formula & system & functional & remark & result \\
\hline
low-density a-InGaZnO$_4$ (ρ = 5.53 g/cm³) & In atom (bonded to 5 O; 2.61 Å from the defect) at interstitial H (charge +1; as a hydroxyl; nearest metals Zn at 2.5 Å, In at 2.6 Å, Zn at 2.6 Å, Ga at 2.7 Å and Zn at 2.9 Å) & DFT-r2SCAN & such values missed their lab check, which had only other elements; a learned potential made the glass; the structure isn't a minimum in HSE06; includes a lasting rearrangement of the glass & ¹¹⁵In C_Q 171 MHz; asymmetry η$_Q$ of the quadrupole coupling tensor 0.63 \\
methylated amorphous SiO2 (a model of SiOCH), with 2.8 Si-CH3 and 1.4 OH per nm² & GeCl4 adsorbed, 1.45 nm² cell, gas at 10 Pa & transition-state theory on rev-vdW-DF2//r2SCAN+rVV10 & not checked against measurements; one patch of a glass that a learned potential made; the slab may have a lower form & log10(θ) at adsorption-desorption equilibrium for the intact molecule, 250 °C, reactions ignored -8.6 \\